Simulation summary

## Si DB backed by three O atoms near the Si$_{0.75}$Ge$_{0.25}$(110)/SiO$_2$ interface, Si$_{0.75}$Ge$_{0.25}$ strained to Si, 4.3 Å into the amorphous SiO2 from interface 2, total charge 0, reaction: Si-H + H2O → Si-OH + H2
RPBE results
remark: one path at one site in one model; may include a change elsewhere in the stack; not checked against measurements
forward barrier height: 0.78 eV
activation energy of the reverse reaction: 1.96 eV
energy change of the reaction (products minus reactants): -1.18 eV

## regular Al-O bond in the near-interface region of Al$_2$O$_3$ on the (001) surface of Ge, 0.9 Å into the amorphous Al2O3 from interface 1, the upper (001) face of Ge against Al2O3, total charge 0, reaction: Al-O + H2O → Al-OH + H-O
RPBE results
remark: one path at one site in one model; an end point may not be fully relaxed; more than one step, with one saddle converged; the path dips below its start; not checked against measurements
forward barrier height: 0.71 eV

## O_3≡Si• defect near the SiO$_2$/Si(111) interface (model 2), 1.2 Å into the amorphous SiO2 from interface 1, total charge 0, reaction: Si• + H2 → Si-H + H
DFT-HSE06 results
remark: one path at one site in one model; this method missed its lab check
forward barrier height: 0.44 eV
activation energy of the reverse reaction: 0.15 eV
energy change of the reaction (products minus reactants): 0.29 eV

## an N dangling bond (backed by two Ga and one Al) near the interface of Al2O3 on Al0.25Ga0.75N(0001), 1.1 Å into the Al0.25Ga0.75N from interface 2, the N face, (000-1), of Al0.25Ga0.75N against Al2O3, total charge 0, reaction: N-H → bare N + H on a nearby anion
HISS results
remark: one path at one site in one model; not checked against measurements
forward barrier height: 2.28 eV
activation energy of the reverse reaction: 0.12 eV
energy change of the reaction (products minus reactants): 2.16 eV

## an N vacancy near the interface of SiO2 on GaN(1-100), 6.2 Å into the GaN from interface 1, total charge +2, reaction: H in the N vacancy → the vacancy + H on a nearby anion
DFT-HSE06 results
remark: one path at one site in one model; a higher saddle may be missing; not checked against measurements
forward barrier height: 2.24 eV
activation energy of the reverse reaction: 1.07 eV

## V_O near the orthorhombic Hf$_{0.5}$Zr$_{0.5}$O$_2$(100)/amorphous SiO$_2$ interface, 1.8 Å into the amorphous SiO2 from interface 1, total charge 0, reaction: Si-Si + HF → Si-F + H-Si
DFT-HSE06 results
remark: one path at one site in one model; an end point may not be fully relaxed; may include a change elsewhere in the stack; not checked against measurements
forward barrier height: 1.73 eV

## an O vacancy near the interface of amorphous Y2O3 on amorphous SiO2, 0.7 Å into the amorphous Y2O3 from interface 1, total charge 0, reaction: the O vacancy + H2 → 2 H on its cations
HISS results
remark: one path at one site in one model; the H2 is bound to the site; not checked against measurements
forward barrier height: 0.10 eV
activation energy of the reverse reaction: 1.50 eV
energy change of the reaction (products minus reactants): -1.40 eV

## regular Hf-O bond in the near-interface region of HfSiO$_4$ on the (001) surface of Si, 1.4 Å into the amorphous HfSiO4 from interface 1, the upper (001) face of Si against HfSiO4, total charge 0, reaction: Hf-O + H2 → Hf-H + H-O
DFT-HSE06 results
remark: one path at one site in one model; not checked against measurements
forward barrier height: 2.47 eV
activation energy of the reverse reaction: 0.22 eV
energy change of the reaction (products minus reactants): 2.24 eV

## O vacancy near the interface of SiO$_2$ on the polar faces of Al$_{0.25}$Ga$_{0.75}$N, 1.1 Å into the amorphous SiO2 from interface 2, the N face, (000-1), of Al0.25Ga0.75N against SiO2, total charge 0, reaction: Si-Si + a free H atom → Si• + H-Si, or a bridge of H
HISS results
remark: one path at one site in one model; not checked against measurements
forward barrier height: 0.91 eV
activation energy of the reverse reaction: 2.01 eV
energy change of the reaction (products minus reactants): -1.10 eV

## model-3 C adatom dangling bond at a hollow site, backed by three Si, near the SiO$_2$ interface on polar 4H-SiC, 0.5 Å into the amorphous SiO2 from interface 1, the Si face, (0001), of 4H-SiC against SiO2, total charge 0, reaction: C-H → H in one of that atom's back bonds
DFT-HSE06 results
remark: one path at one site in one model; this method missed its lab check
forward barrier height: 4.04 eV
activation energy of the reverse reaction: 0.28 eV
energy change of the reaction (products minus reactants): 3.76 eV

## GeO$_2$/Ge(001) interface with a nearby oxygen vacancy, 0.6 Å into the amorphous GeO2 from interface 1, total charge 0, reaction: among the atoms of Ge-Ge + NH3, a step that breaks N-H and forms Ge-H
HISS results
remark: one path at one site in one model; a more direct path may be much lower; an end point may not be fully relaxed; the path dips below its start; not checked against measurements
forward barrier height: 0.36 eV

## a Si dangling bond (backed by three O) near the interface of SiO2 on Si0.5Ge0.5(001) strained to Si, 3.6 Å into the amorphous SiO2 from interface 2, total charge 0, reaction: Si-H + H′2 → Si-H′ + HH′
r2SCAN+rVV10 results
remark: one path at one site in one model; an end point may not be fully relaxed; the same calculation in HSE06 missed its lab check
forward barrier height: 2.34 eV

## O vacancy near the interface of an amorphous SiO$_2$ layer on a MoS$_2$ monolayer, 3.2 Å into the amorphous SiO2 from interface 1, total charge +1, reaction: Si-H-Si → Si-Si + H on a nearby anion
HISS results
remark: one path at one site in one model; not checked against measurements
forward barrier height: 2.39 eV

## regular O atom near the interface of Al2O3 on cation-terminated In0.5Ga0.5As(001), 0.6 Å into the amorphous Al2O3 from interface 1, the upper cation-terminated (001) face of In0.5Ga0.5As against Al2O3, total charge +1, reaction: H in a bond of the channel → H on the interface's O
DFT-HSE06 results
remark: one path at one site in one model; the bonds that change differ from those named; not checked against measurements
forward barrier height: 0.07 eV
activation energy of the reverse reaction: 1.04 eV
energy change of the reaction (products minus reactants): -0.97 eV

## near-interface Ge dangling bond backed by three Ge, HfO$_2$ on Ge(001), 0.7 Å into the Ge from interface 2, the lower (001) face of Ge against HfO2, total charge 0, reaction: Ge-H + H2O → Ge-OH + H2
DFT-HSE06 results
remark: one path at one site in one model; may include a change elsewhere in the stack; not checked against measurements
forward barrier height: 1.52 eV
activation energy of the reverse reaction: 1.66 eV
energy change of the reaction (products minus reactants): -0.14 eV

## Al2=O• dangling bond near the a-Al$_2$O$_3$/1L WSe$_2$ interface, 1.3 Å into the amorphous Al2O3 from interface 1, total charge 0, reaction: O-H + H′2 → O-H′ + HH′
RPBE results
remark: one path at one site in one model; not checked against measurements
forward barrier height: 0.82 eV
activation energy of the reverse reaction: 0.82 eV
energy change of the reaction (products minus reactants): 0.00 eV

## a regular N atom near the interface of Si4O5N2 on Si(001), 0.1 Å into the amorphous Si4O5N2 from interface 2, total charge +1, reaction: H in a bond of the channel → H on the interface's N
DFT-HSE06 results
remark: one path at one site in one model; the reactants have a lower arrangement; not checked against measurements
forward barrier height: 1.36 eV
energy change of the reaction (products minus reactants): -0.62 eV

## Hf2=O• dangling bond near the a-HfO$_2$/1L MoS$_2$ interface, 1.2 Å into the amorphous HfO2 from interface 1, total charge 0, reaction: O-H → bare O + H on a nearby anion
RPBE results
remark: one path at one site in one model; not checked against measurements
forward barrier height: 0.88 eV
activation energy of the reverse reaction: 0.15 eV
energy change of the reaction (products minus reactants): 0.73 eV

## regular Hf-O bond near the a-HfO$_2$/a-SiO$_2$ interface, 0.9 Å into the amorphous HfO2 from interface 2, total charge 0, reaction: Hf-O + H2 → Hf-H + H-O
DFT-HSE06 results
remark: one path at one site in one model; the bonds that change differ from those named; not checked against measurements
forward barrier height: 1.30 eV
activation energy of the reverse reaction: 0.58 eV
energy change of the reaction (products minus reactants): 0.72 eV

## near-interface Si dangling bond backed by three Si, HfO$_2$ on Si(001), 0.7 Å into the Si from interface 2, the lower (001) face of Si against HfO2, total charge 0, reaction: Si-H + HF → Si-F + H2
r2SCAN+rVV10 results
remark: one path at one site in one model; not checked against measurements
forward barrier height: 1.56 eV
activation energy of the reverse reaction: 2.31 eV
energy change of the reaction (products minus reactants): -0.75 eV

## an O vacancy near the interface of amorphous Al2O3 on SnO(001), 7.6 Å into the SnO from interface 1, total charge +1, reaction: H in the O vacancy → the vacancy + H on a nearby anion
HISS results
remark: one path at one site in one model; not checked against measurements
forward barrier height: 1.81 eV
activation energy of the reverse reaction: 0.77 eV
energy change of the reaction (products minus reactants): 1.04 eV

## regular Si–O bond near the a-SiO$_2$/β-Ga$_2$O$_3$($\bar{2}$01) interface, 1.7 Å into the amorphous SiO2 from interface 1, total charge 0, reaction: Si-O + H2O → Si-OH + H-O
DFT-r2SCAN results
remark: one path at one site in one model; the bonds that change differ from those named; not checked against measurements
forward barrier height: 0.07 eV
activation energy of the reverse reaction: 1.11 eV
energy change of the reaction (products minus reactants): -1.04 eV